Calculated properties

1. ScTi2Sn in Cmcm: r²SCAN CIE L* 80, CIELAB red-green coordinate a* 0.00, b* 2, C* value in CIELAB color space 2
2. Sc2Ag3Ga2 in Cmmm: r²SCAN CIE L* 80, CIELAB red-green coordinate a* -3, b* 2, C* value in CIELAB color space 4
3. Cu2AuAsS4 in I-42m: r²SCAN CIE L* 62, CIELAB red-green coordinate a* -1, b* -8, C* value in CIELAB color space 8
4. Ba2Au3In4Sn in P-4m2: r²SCAN CIE L* 79, CIELAB red-green coordinate a* 3, b* 3, C* value in CIELAB color space 4
5. La3Y3ScSe8 in R-3m: r²SCAN+rVV10 CIE L* 44, CIELAB red-green coordinate a* 1, b* 8, C* value in CIELAB color space 8
6. Cu3AsSe4 in I-42m: r²SCAN CIE L* 65, CIELAB red-green coordinate a* -1, b* -1, C* value in CIELAB color space 2
7. HfZr4 in Imma: r²SCAN CIE L* 80, CIELAB red-green coordinate a* 1, b* 1, C* value in CIELAB color space 2
8. TiCuAl in Cmcm: r²SCAN CIE L* 76, CIELAB red-green coordinate a* 2, b* 1, C* value in CIELAB color space 2
9. Hf5TiC5 in C2/m: r²SCAN CIE L* 75, CIELAB red-green coordinate a* 3, b* 5, C* value in CIELAB color space 6
10. Sr2InSn2 in P4/mnc: r²SCAN CIE L* 76, CIELAB red-green coordinate a* 2, b* -1, C* value in CIELAB color space 2
11. MgPd2Zn2 in C2/m: r²SCAN CIE L* 85, CIELAB red-green coordinate a* -1, b* 16, C* value in CIELAB color space 16
12. Zr2AuZn2 in P4/mbm: r²SCAN CIE L* 78, CIELAB red-green coordinate a* 0.00, b* 3, C* value in CIELAB color space 3
13. Sr3Ag2Sb3 in Cmcm: r²SCAN+rVV10 CIE L* 67, CIELAB red-green coordinate a* 3, b* -9, C* value in CIELAB color space 9
14. HfTiN in Cmmm: r²SCAN CIE L* 74, CIELAB red-green coordinate a* 0.00, b* 0.00, C* value in CIELAB color space 1
15. SrPd2InGa2 in P-3m1: r²SCAN CIE L* 81, CIELAB red-green coordinate a* 1, b* 11, C* value in CIELAB color space 11
16. Mg2GaAs in Cm: r²SCAN CIE L* 71, CIELAB red-green coordinate a* 4, b* 0.00, C* value in CIELAB color space 4
17. Y6C3OS2 in C2/m: r²SCAN CIE L* 62, CIELAB red-green coordinate a* 0.00, b* 4, C* value in CIELAB color space 4
18. La2NiGe3 in Pmm2: r²SCAN CIE L* 74, CIELAB red-green coordinate a* 3, b* 2, C* value in CIELAB color space 4
19. LaY2P in R-3m: r²SCAN+rVV10 CIE L* 71, CIELAB red-green coordinate a* 4, b* 1, C* value in CIELAB color space 4
20. SrYGe3 in Cmcm: r²SCAN CIE L* 71, CIELAB red-green coordinate a* 2, b* 2, C* value in CIELAB color space 3
21. La4AsPSe2 in P2/m: r²SCAN+rVV10 CIE L* 55, CIELAB red-green coordinate a* -10, b* -8, C* value in CIELAB color space 13
22. La2Rh6Sb in C2/m: r²SCAN CIE L* 80, CIELAB red-green coordinate a* 3, b* 6, C* value in CIELAB color space 6
23. LaPd4Te2 in P42/mnm: r²SCAN CIE L* 74, CIELAB red-green coordinate a* 1, b* 5, C* value in CIELAB color space 5
24. LaPd2Sn2 in P4/nmm: r²SCAN CIE L* 77, CIELAB red-green coordinate a* -1, b* 22, C* value in CIELAB color space 22
25. Ba3PdAs4 in Immm: r²SCAN+rVV10 CIE L* 66, CIELAB red-green coordinate a* 4, b* -4, C* value in CIELAB color space 6
26. LaY3B24 in P4/mmm: r²SCAN CIE L* 46, CIELAB red-green coordinate a* -7, b* -22, C* value in CIELAB color space 23
27. La2AuGaAl6 in P4mm: r²SCAN CIE L* 81, CIELAB red-green coordinate a* 1, b* 2, C* value in CIELAB color space 3
28. Y2ScMg8 in C2/m: r²SCAN CIE L* 83, CIELAB red-green coordinate a* 2, b* 0.00, C* value in CIELAB color space 2
29. La8NiAg2 in C2/m: r²SCAN CIE L* 85, CIELAB red-green coordinate a* -2, b* 4, C* value in CIELAB color space 5
30. Nb5AlP2 in I4/mcm: r²SCAN CIE L* 79, CIELAB red-green coordinate a* 0.00, b* 5, C* value in CIELAB color space 5
31. Ru5Al6Ge in Immm: r²SCAN CIE L* 77, CIELAB red-green coordinate a* 0.00, b* 7, C* value in CIELAB color space 7
32. Li3NdBi2 in P-3m1: r²SCAN CIE L* 70, CIELAB red-green coordinate a* 5, b* -3, C* value in CIELAB color space 5